DFT results

When tetragonal HfIr2In(100) (No. 139) (6.4 Å thick layer) is calculated with r2SCAN, the electronic density of states near the Fermi level (within about 0.2 eV) is 0.708 states/eV per atom.
We ran LDA on the (110) surface of CaZn3Ge2 (C2/m) (7.8 Å film) and found that its electronic density of states near the Fermi level (within about 0.2 eV) is 0.229 states/eV per atom.
We ran MS-PBEl on rhombohedral FePt4 (No. 166) and found that its electronic density of states near the Fermi level (within about 0.2 eV) is 1.023 states/eV per atom, its spin polarisation of the electronic states near the Fermi level is -2.88 % and its largest atomic spin magnetic moment is 3.154 μ_B.
When cubic Mn2FeAs(110) (No. 216) (10.0 Å thick layer) is calculated with PBEsol (remark: doubtful), the electronic density of states near the Fermi level (within about 0.2 eV) is 0.751 states/eV per atom, the spin polarisation of the electronic states near the Fermi level is 55.81 % and the largest atomic spin magnetic moment is 3.109 μ_B.